Calculated properties

compound	case	functional	remark	vertical level above valence band of Al0.25Ga0.75N (charge +2 to +1) [eV]	relaxation energy after the vertical transition (charge +2 to +1) [eV]	mass-weighted displacement ΔQ between the charge states (+2/+1) [amu^½ Å]
near-interface Ga vacancy, Si3N4 on the polar faces of Al0.25Ga0.75N	5.8 Å into the Al0.25Ga0.75N from interface 1, the metal face, (0001), of Al0.25Ga0.75N against Si3N4, at a site bonded to 4 N	HSE06	one site in one model; a metastable level; the defect moves or rebonds away from this site; a broken-symmetry spin state; this method missed its lab check; includes rebonding	3.00	1.52	11.0